Calculated properties

Fe₄Zn(20-25) (R-3m); r2SCAN; surface formation energy 2.14 J m-2